compound; space group; case; theory; spacing of the Ni-Ni neighbours stretched most by the load at 15% strain in tension [angstrom]; spacing of the Ni-Ni neighbours stretched most by the load at 18% strain in tension [angstrom]; spacing of the Ni-Ni neighbours stretched most by the load at 21% strain in tension [angstrom]; spacing of the Ni-Ni neighbours stretched most by the load at 24% strain in tension [angstrom]; spacing of the Ni-Ni neighbours stretched most by the load at 27% strain in tension [angstrom]
orthorhombic nickel monosilicide (NiSi); Pnma, #62; structure type MnP, lattice parameters b < a < c, loaded normal to (100) under uniaxial strain conditions, zero lateral strain; r²SCAN; 3.015; 3.089; 3.164; 3.240; 3.317